OFR2 gives InAl7As5Bi3 (space group R3m, no. 160) (fixed InAl7As5Sb3 cell) (remark: doubtful: the gap is so narrow that the bands may be crossed or inverted) a calculated E_g (direct) of 0.108 eV.

r2SCAN predicts that Ca2AgIn (space group P4/mmm, no. 123) has a volume per atom of 26.8 Å^3/atom.